Calculated properties

Formula & Symmetry & Theory & Result & observed \\
\hline
2H-SnS2 & - & PBE+D3(BJ) & formation energy -0.53 eV/atom & formation enthalpy = -153.55 kJ/mol, or -0.53049 eV/atom (298 K) \\
ordered InGa0.5Al0.5S3 & R3 & SevenNet-l3i5 (machine-learned potential) & lowest optical phonon at the zone centre (negative if imaginary) 63.95 cm⁻¹ & - \\